At the level of a mean-field microkinetic model on rev-vdW-DF2 (worse than guessing on published processes), thermal ALD of MoSi2 on Mo/Si-terminated tetragonal MoSi2(110) from MoOCl4, then SiH3N(CH3)2 (doses: 10 Pa for 2 s then 100 Pa for 10 s, with 5 s purges) (remark: this model missed its lab check; some by-products' volatility is assumed; rests on which adsorbates are assumed to crowd each other; the precursor may go on decomposing, so the real window may end far lower; the film may be impure; by-products leave only because the model's crowding weakens their binding; a dose's limit may be the assumed depth at some temperatures) shows an atomic layer deposition window, upper temperature (scanned 50–400 °C) of 400 °C.

At the level of a mean-field microkinetic model on r2SCAN+rVV10//rev-vdW-DF2 (worse than guessing on published processes), thermal ALD of Ni on Ni(111) from NiCp2, then N2H4 (doses: 10 Pa for 2 s then 100 Pa for 10 s, with 5 s purges) (remark: this model missed its lab check; the model has no sink for the precursor's carbon, so any that stays limits growth; no sign that the precursor is stable; saturation is unsure, as dense layers rebuild the surface) shows an atomic layer deposition window, upper temperature (scanned 50–400 °C) of 400 °C.